First-principles data

shorted capacitor of polar (Pca21) Hf0.5Zr0.5O2 (001) on Ti-ended TiN(111) and under Nb-ended NbN(111), 8 cation planes thick, ordered alloy, rock-salt TiN and rock-salt NbN strained to fit the film, abrupt single-domain model, polarization counted from cubic fluorite, polarized toward the top interface, at the interface that the polarization points toward by r2SCAN+rVV10 (remark: not checked against measurements; an electrode reconstructed; the film reconstructed here) -> areal density of contacts from the film's O to the electrode's Nb 18.9 per nm², shortest length of contacts from the film's O to the electrode's Nb 2.12 Å, mean length of contacts from the film's O to the electrode's Nb 2.22 Å, areal density of contacts from the film's Zr to the electrode's N 1.3 per nm², shortest length of contacts from the film's Zr to the electrode's N 2.14 Å, mean length of contacts from the film's Zr to the electrode's N 2.14 Å